DFT results

NbHf2C3 in P-3m1, uniaxial strain ∥ [0001]: +0.8%; MS-B86bl; near-Fermi-level density of states (DOS, window half-width ≈ 0.2 eV): 0.253 states/eV per atom; strain energy E_s: 1.102 meV/atom; uniaxial tensile stress (negative in compression): 3.620 GPa
AgNO3 in R-3c; SevenNet-l3i5 (machine-learned potential); lowest zone-centre optic mode frequency (negative when imaginary): -36.74 cm-1
Sc3N2 in P-3m1; PET-OMat-S (machine-learned potential); lowest zone-centre optic mode frequency (negative when imaginary): 142.3 cm-1
Mn2OSe in Fdd2; r2SCAN+rVV10; maximum local spin moment: 4.010 μ_B
MoZr7 in P4/mmm; PET-OMat-S (machine-learned potential) (remark: without LO-TO splitting); highest phonon wavenumber at q = 0 (without LO–TO splitting): 178 cm-1
CuRhZrSc in F-43m, external pressure of 12 GPa; DFT-PBEsol; near-Fermi-level density of states (DOS, window half-width ≈ 0.2 eV): 0.702 states/eV per atom; ⟨v_F⟩: 4.155 10⁵ m/s
VHfSi2O7 in C2, external pressure of 1.5 GPa; DFT-HSE06 (remark: without LO-TO splitting); highest phonon wavenumber at q = 0 (without LO–TO splitting): 1200 cm-1
AlGaCdSSe3 in P1, (001) biaxial strain, ε = -1%; DFT-r2SCAN (remark: without LO-TO splitting); highest phonon wavenumber at q = 0 (without LO–TO splitting): 419 cm-1